Calculated properties

a-In-Zn-O (cation ratio In:Zn = 1:1), O atom (neighbours Zn at 1.97 Å (which has 3 O), In at 2.12 Å (5 O), In at 2.23 Å (5 O), In at 2.27 Å (6 O); 2.7 Å from the defect) at an O vacancy (charge +2; the missing O was bonded to 2 In and 2 Zn; nearest metals Zn at 2.3 Å, In at 2.5 Å, In at 2.7 Å, Zn at 3.1 Å and Zn at 3.2 Å) by HSE06 ΔSCF on r2SCAN geometries (remark: not checked against measurements; a learned potential made the glass; without the cell's charged background, about 0.2 eV higher per unit of positive charge) → O 1s XPS binding energy shift vs. the mean over O atoms in the defect-free film 0.43 eV
low-density amorphous structure of InGaZnO4 at 5.53 grams per cubic centimetre, O atom (neighbours Zn at 1.88 Å (which has 3 O), Zn at 1.93 Å (4 O), In at 2.01 Å (4 O); 3.39 Å from the defect) at an O vacancy (charge +2; the missing O was bonded to 2 In and 1 Zn; nearest metals Zn at 2.8 Å, In at 2.9 Å, Zn at 3.2 Å, In at 3.3 Å and Ga at 3.6 Å) by HSE06 ΔSCF on r2SCAN geometries (remark: not checked against measurements; a learned potential made the glass; without the cell's charged background, about 0.2 eV higher per unit of positive charge) → O 1s XPS binding energy shift vs. the mean over O atoms in the defect-free film -0.08 eV
Hf0.5Zr0.5O2/SiO2/Si(001), mean line of the regular O atoms inside the amorphous Hf0.5Zr0.5O2 in a stack by HSE06 ΔSCF (remark: one small model of the interface; includes this model's interface dipole) → ΔBE(O 1s) vs. the interior mean of the a-SiO2 on the channel's top surface -1.46 eV
SiO2 on Si(001) under 1.5% biaxial tension, O atom (bonded to 2 Si at 1.61 to 1.62 Å with an angle of 156°; 3.7 Å from the defect's centre; 2.1 Å into the amorphous SiO2 from the interface) at a Si dangling bond (backed by three Si) (charge 0; spin moment 1 μB; 0.9 Å into the Si from the interface) in a stack by HSE06 ΔSCF (remark: atoms' shifts narrowly missed their lab check; one small model of the interface; the mean of any spin-split line) → O 1s BE shift (reference: mean peak position inside the amorphous SiO2, defect absent) -0.08 eV
amorphous In-Ga-Zn oxide (In:Ga:Zn = 2:1:2), O atom (neighbours Zn at 1.90 Å (which has 4 O), Zn at 2.05 Å (4 O), In at 2.14 Å (6 O); 2.98 Å from the defect) at an O vacancy (charge +2; the missing O was bonded to 1 In, 1 Ga and 1 Zn; nearest metals Zn at 2.3 Å, Ga at 2.7 Å, In at 3.0 Å, In at 3.1 Å and Ga at 3.4 Å) by HSE06 ΔSCF on r2SCAN geometries (remark: not checked against measurements; a learned potential made the glass; without the cell's charged background, about 0.2 eV higher per unit of positive charge) → O 1s XPS binding energy shift vs. the mean over O atoms in the defect-free film -0.76 eV
a-In-Ga-O (cation ratio In:Ga = 1:1), O atom (neighbours Ga at 1.87 Å (which has 4 O), Ga at 1.89 Å (5 O), In at 2.02 Å (5 O)), sample 3, generated by quenching, no defect introduced by LAK ΔSCF on r2SCAN geometries (remark: not checked against measurements; a learned potential made the glass) → O 1s XPS binding energy shift vs. the mean over O atoms in the defect-free film 0.06 eV
amorphous mixed oxide of indium, gallium and zinc in the atomic proportions 10:1:1, random atom, non-defective by HSE06 ΔSCF on r2SCAN geometries (remark: not checked against measurements; a learned potential made the glass) → mean shift in O 1s core-electron binding energy (ΔCEBE) across 32 sites, measured from the oxygen average in the defect-free film -0.02 eV, O 1s binding energy minus its mean over O atoms in the defect-free film, lowest of 32 sites -0.68 eV, O 1s BE shift vs. the defect-free film's O mean (highest of 32 sites) 0.65 eV, 1σ of the O 1s CLS (N = 32 sites) 0.33 eV, O 1s core-level binding energy shift relative to the O average in the defect-free film, averaged over the 3 sites bonded to 2 In and 1 Ga 0.25 eV, avg. ΔBE(O 1s) (9 sites bonded to 3 In, vs. mean O BE of the defect-free film) -0.28 eV
amorphous HfO2 with 6.7 OH per nm², O atom (in C5HF6O2; bonded to C; accepting an H bond from O) of reacted hexafluoroacetylacetone (enol) (split into C5HF6O2 (on Hf) and H (on O)), coverage 0.84 per nm² by PBEsol ΔSCF on r2SCAN+rVV10 geometries (remark: not checked against measurements; one small patch, and a learned potential made the glass; other products may be lower) → core-level O 1s binding-energy shift (relative to O bonded to C in gaseous Hhfac) -2.58 eV
In2O3 with an amorphous structure, O atom (neighbours In at 2.08 Å (which has 6 O), In at 2.13 Å (6 O), In at 2.27 Å (5 O), In at 2.29 Å (6 O)), sample 4, generated by quenching, no defect introduced by r2SCAN ΔSCF (remark: not checked against measurements; a learned potential made the glass) → O 1s XPS binding energy shift vs. the mean over O atoms in the defect-free film 0.16 eV
Al2O3 on cation-terminated In0.5Ga0.5As(001), O atom (bonded to 3 Al at 1.77 to 1.92 Å; 5.5 Å from the defect's centre; 5.2 Å into the amorphous Al2O3 from the interface) at an O vacancy (charge 0; 5.8 Å into the amorphous Al2O3 from the interface) in a stack by r2SCAN ΔSCF on HSE06 geometries (remark: atoms' shifts narrowly missed their lab check; one small model of the interface; the alloy is an ordered stand-in; not converged with the cell's size) → O 1s BE shift (reference: mean peak position inside the amorphous Al2O3, defect absent) 0.02 eV
a-In-Ga-O (cation ratio In:Ga = 1:5), O atom (of a hydroxyl; neighbours Ga at 1.87 Å (which has 5 O), In at 2.19 Å (5 O); H at 0.978 Å; 0.98 Å from the defect) at interstitial H (charge +1; as a hydroxyl; nearest metals Ga at 2.4 Å, Ga at 2.5 Å, In at 2.7 Å, Ga at 2.8 Å and Ga at 3.0 Å) by r2SCAN ΔSCF (remark: a learned potential made the glass; without the cell's charged background, about 0.2 eV higher per unit of positive charge) → O 1s XPS binding energy shift vs. the mean over O atoms in the defect-free film 1.34 eV
beta-gallium oxide (space group C2/m), (O_i + O_i) complex, charge 0, on the O site with 3 Ga at 1.84 to 1.94 Å, atom: O with 1 O at 1.47 Å and 3 Ga at 1.93 to 2.24 Å, bonded to the defect's own O by PBEsol ΔSCF on r2SCAN geometries (remark: such values missed their lab check) → O 1s binding energy shift with respect to the corresponding site in the pristine bulk 1.77 eV, O 1s core-level shift with respect to the site-averaged pristine bulk value 1.55 eV
bare Si(100), with buckled dimers (p(2×2)), O atom (bonded to C; O-C 1.15 Å; one of 2 alike) of intact adsorbed Co(CO)3(NO), coverage 0.85 per nm² by HSE06 ΔSCF on r2SCAN+rVV10 geometries (remark: not checked against measurements; less sure, as electrons probably drifted into a level that the hole pulls down) → ΔBE(O 1s) vs. O bonded to C in Co(CO)3(NO)(g) -2.10 eV
HfO2/SiO2 on Si(001) (model 2), O atom (bonded to 2 Si at 1.61 to 1.72 Å with an angle of 159°; 1.7 Å from the defect's centre; 0.1 Å into the amorphous SiO2 from the Si/SiO2 interface at the channel's upper face) at a Si dangling bond (backed by two Si and one O) (charge -1; 0.2 Å into the Si from the Si/SiO2 interface at the channel's upper face) in a stack by PBEsol ΔSCF on HSE06 geometries (remark: atoms' shifts narrowly missed their lab check; one small model of the interface) → O 1s CLS vs. the average BE in the interior of the defect-free a-SiO2 layer atop the channel -2.07 eV, initial-state part of the O 1s shift (relative to the mean line inside the amorphous SiO2 on the channel's upper face without the defect) -0.85 eV, final-state (screening) part of the O 1s shift (relative to the mean line inside the amorphous SiO2 on the channel's upper face without the defect) -1.22 eV
amorphous In-Ga-Zn oxide (In:Ga:Zn = 1:1:4), O atom (neighbours Zn at 1.90 Å (which has 4 O), Zn at 1.91 Å (4 O), Zn at 1.92 Å (4 O); 3.19 Å from the defect) at an O vacancy holding one H (charge +1; as H on metal; the missing O was bonded to 1 Ga and 2 Zn; nearest metals Ga at 1.7 Å, Zn at 1.9 Å, Zn at 2.9 Å, Ga at 3.4 Å and Zn at 3.4 Å) by HSE06 ΔSCF on r2SCAN geometries (remark: not checked against measurements; a learned potential made the glass; without the cell's charged background, about 0.2 eV higher per unit of positive charge) → O 1s XPS binding energy shift vs. the mean over O atoms in the defect-free film -0.86 eV
a-Ga-Zn-O (cation ratio Ga:Zn = 1:2), hydroxyl's O at interstitial H (charge -1; with two electrons trapped on metals) by HSE06 ΔSCF on r2SCAN geometries (remark: a learned potential made the glass; without the cell's charged background, about 0.2 eV higher per unit of positive charge; some sites may ionize in a larger cell; some sites include a lasting rearrangement of the glass; most sites are probably less stable than at charge +1) → mean shift in O 1s core-electron binding energy (ΔCEBE) across 8 sites, measured from the oxygen average in the defect-free film 0.79 eV, O 1s binding energy minus its mean over O atoms in the defect-free film, lowest of 8 sites -0.01 eV, O 1s BE shift vs. the defect-free film's O mean (highest of 8 sites) 1.59 eV
a-HfO2 on a-SiO2, O atom (bonded to 2 Si at 1.70 to 1.71 Å and 1 Hf at 2.33 Å; 1.4 Å into the amorphous SiO2 from the interface) in a stack by PBEsol ΔSCF on HSE06 geometries (remark: atoms' shifts narrowly missed their lab check; one small model of the interface; includes this model's interface dipole) → O 1s core-electron binding energy shift (ΔCEBE), with the a-HfO2 interior average set to zero 2.04 eV, initial-state component of the oxygen 1s chemical shift from the mean peak position inside the amorphous HfO2 1.10 eV, total minus initial-state O 1s core-level shift (both relative to the mean line inside the amorphous HfO2) 0.94 eV
amorphous mixed oxide of indium, gallium and zinc in the atomic proportions 1:3:2, O atom (neighbours Ga at 1.87 Å (which has 4 O), Zn at 2.00 Å (5 O), In at 2.12 Å (5 O)), sample 1, generated by quenching, no defect introduced by HSE06 ΔSCF on r2SCAN geometries (remark: not checked against measurements; a learned potential made the glass) → O 1s XPS binding energy shift vs. the mean over O atoms in the defect-free film -0.10 eV
bare Ru(0001), O atom (bonded to H and S) of intact adsorbed MeSO3H, coverage 0.99 per nm² by r2SCAN ΔSCF on r2SCAN+rVV10 geometries (remark: not checked against measurements; at best metastable, as a reacted form is lower) → core-level O 1s binding-energy shift (relative to O bonded to H and S in gaseous MeSO3H, after adding the adsorbate-free surface's work function) -1.62 eV, initial-state part of the O 1s shift (relative to O bonded to H and S in gaseous MeSO3H, after adding the adsorbate-free surface's work function) 1.45 eV, final-state (screening) part of the O 1s shift (relative to O bonded to H and S in gaseous MeSO3H, after adding the adsorbate-free surface's work function) -3.07 eV
a-La2O3 on a-SiO2, O atom (bonded to 2 Si at 1.63 to 1.68 Å and 1 La at 2.80 Å; 1.4 Å into the amorphous SiO2 from the interface) in a stack by HSE06 ΔSCF (remark: atoms' shifts narrowly missed their lab check; one small model of the interface; includes this model's interface dipole) → O 1s core-electron binding energy shift (ΔCEBE), with the a-La2O3 interior average set to zero 3.11 eV
amorphous mixed oxide of indium, gallium and zinc in the atomic proportions 3:1:1, O atom (of a hydroxyl; neighbours In at 2.12 Å (which has 5 O), In at 2.31 Å (6 O); H at 0.979 Å; 0.98 Å from the defect) at interstitial H (charge +1; as a hydroxyl; nearest metals In at 2.5 Å, Ga at 2.6 Å, In at 2.7 Å, In at 2.7 Å and In at 2.8 Å) by r2SCAN ΔSCF (remark: a learned potential made the glass; without the cell's charged background, about 0.2 eV higher per unit of positive charge) → O 1s XPS binding energy shift vs. the mean over O atoms in the defect-free film 1.42 eV
F/a-Al2O3 at 7.2 F atoms nm⁻², O atom (bonded to O and Al of the surface) of adsorbed atomic O, adsorption density 0.90 nm⁻² by r2SCAN ΔSCF on r2SCAN+rVV10 geometries (remark: not checked against measurements; one small patch, and a learned potential made the glass; the surface is metastable, as it has a lower form; a bond of the surface opens; less sure, as electrons probably drifted into a level that the hole pulls down) → O 1s CLS relative to O coordinated to 2 H in an isolated H2O molecule -1.15 eV, screening term in ΔEB(O 1s) relative to O bound to 2 H in H2O(g) -2.97 eV
pristine InP(110), O atom (bonded to P and 2 In of the surface) of reacted O3 (split into 3 × O (on In and P)), adsorption density 0.68 nm⁻² by PBEsol ΔSCF on r2SCAN+rVV10 geometries (remark: not checked against measurements; other products may be lower) → O 1s core-level shift with respect to O bound to another O in gaseous O3 -6.02 eV
(001)Si/Si4O5N2 structure, O atom (bonded to 2 Si at 1.64 Å with an angle of 154°; 2.6 Å from the defect's centre; 3.5 Å into the amorphous Si4O5N2 from the interface) at an O vacancy (charge 0; 4.8 Å into the amorphous Si4O5N2 from the interface) in a stack by HSE06 ΔSCF (remark: atoms' shifts narrowly missed their lab check; one small model of the interface) → defect-induced shift in the O 1s binding energy of the same atom -0.27 eV
model 2 of the amorphous SiO2/amorphous InGaZnO4 heterostructure, O atom (bonded to 1 Ga at 1.89 Å, 1 Zn at 2.19 Å and 2 In at 2.22 to 2.25 Å; 6.9 Å into the amorphous InGaZnO4 from the interface) in a stack by r2SCAN ΔSCF on HSE06 geometries (remark: atoms' shifts narrowly missed their lab check; one small model of the interface) → O 1s core-electron binding energy shift (ΔCEBE), with the a-InGaZnO4 interior average set to zero -0.15 eV
fluorinated MgO(111), with 13.1 bridging F per nm², O atom (bonded to O and 3 Mg of the surface) of adsorbed atomic O, adsorption density 1.09 nm⁻² by HSE06 ΔSCF on r2SCAN+rVV10 geometries (remark: not checked against measurements; a bond of the surface opens) → O 1s CLS relative to O coordinated to 2 H in an isolated H2O molecule -1.06 eV
a-In-Ga-O (cation ratio In:Ga = 1:2), O atom (neighbours Ga at 1.80 Å (which has 4 O), Ga at 1.88 Å (4 O), In at 2.13 Å (5 O); 1.42 Å from the defect) at an O vacancy (charge +2; the missing O was bonded to 1 In and 2 Ga; nearest metals Ga at 1.7 Å, Ga at 1.9 Å, In at 2.2 Å, In at 3.2 Å and Ga at 3.5 Å) by HSE06 ΔSCF on r2SCAN geometries (remark: not checked against measurements; a learned potential made the glass; without the cell's charged background, about 0.2 eV higher per unit of positive charge) → O 1s XPS binding energy shift vs. the mean over O atoms in the defect-free film 0.56 eV
Ir(111)-(2×2)-O (θ = 1/4, fcc sites), O atom (in C5MoO5; bonded to C; O-C 1.15 Å; one of 2 alike) of reacted Mo(CO)6 (split into C5MoO5 (on Ir and O) and CO (on Ir)), adsorption density 0.98 nm⁻² by r2SCAN ΔSCF on r2SCAN+rVV10 geometries (remark: not checked against measurements; other products may be lower) → core-level shift (CLS) of O 1s, after addition of the surface's pre-adsorption work function, with respect to O bound to C in the free hexacarbonylmolybdenum(0) molecule -2.28 eV, initial-state part of the O 1s shift (relative to O bonded to C in gaseous hexacarbonylmolybdenum, after adding the adsorbate-free surface's work function) 0.17 eV, final-state (screening) part of the O 1s shift (relative to O bonded to C in gaseous hexacarbonylmolybdenum, after adding the adsorbate-free surface's work function) -2.45 eV
amorphous mixed oxide of indium, gallium and zinc in the atomic proportions 1:3:6, O atom (of those within 4 Å) whose 1s level changes most at an O vacancy holding one H (charge +1) by HSE06 ΔSCF on r2SCAN geometries (remark: not checked against measurements; a learned potential made the glass; without the cell's charged background, about 0.2 eV higher per unit of positive charge; some sites include a lasting rearrangement of the glass) → mean shift in O 1s core-electron binding energy (ΔCEBE) across 12 sites, measured from the oxygen average in the defect-free film 0.18 eV, O 1s binding energy minus its mean over O atoms in the defect-free film, lowest of 12 sites -0.58 eV, O 1s BE shift vs. the defect-free film's O mean (highest of 12 sites) 0.91 eV
metal-insulator-metal stack (amorphous SiO2, TaN(001) electrodes, O excess of 4.0 atoms/nm²), O atom (bonded to 2 Si at 1.70 Å and 1 Ta at 2.72 Å; 2.6 Å into the amorphous SiO2 from the electrode's outer plane) in a stack by PBEsol ΔSCF on r2SCAN geometries (remark: atoms' shifts narrowly missed their lab check; one small model of the interface; the shift's zero is unsure by a few tenths of an eV) → O 1s binding energy shift relative to the average in amorphous SiO2 at 3 to 5.5 Å from the metal 0.22 eV, initial-state part of the O 1s XPS chemical shift, measured from the mean peak position 3–5.5 Å away from the metal in the amorphous SiO2 0.89 eV, screening contribution to the O 1s binding energy shift relative to the average at 3–5.5 Å from the metal in amorphous SiO2 -0.67 eV
a-Ga-Zn-O (cation ratio Ga:Zn = 5:1), O atom (of a hydroxyl; neighbours Ga at 1.86 Å (which has 4 O), Zn at 2.15 Å (4 O); H at 0.972 Å; 0.97 Å from the defect) at interstitial H (charge -1; as a hydroxyl; nearest metals Ga at 2.3 Å, Zn at 2.8 Å, Ga at 3.0 Å, Ga at 3.1 Å and Ga at 3.1 Å) by LAK ΔSCF on r2SCAN geometries (remark: a learned potential made the glass; metals trap two of the electrons, and in HSE06 such forms are almost never as stable as charge +1; without the cell's charged background, about 0.2 eV higher per unit of positive charge) → O 1s XPS binding energy shift vs. the mean over O atoms in the defect-free film 0.75 eV
pristine Rh(111), O atom (bonded to C and Si, and to Rh of the surface) of intact adsorbed SiMe3(OMe), adsorption density 1.01 nm⁻² by r2SCAN ΔSCF on r2SCAN+rVV10 geometries (remark: not checked against measurements) → core-level O 1s binding-energy shift (relative to O bonded to C and Si in gaseous SiMe3(OMe), after adding the adsorbate-free surface's work function) -0.18 eV, initial-state part of the O 1s shift (relative to O bonded to C and Si in gaseous SiMe3(OMe), after adding the adsorbate-free surface's work function) 2.35 eV, final-state (screening) part of the O 1s shift (relative to O bonded to C and Si in gaseous SiMe3(OMe), after adding the adsorbate-free surface's work function) -2.53 eV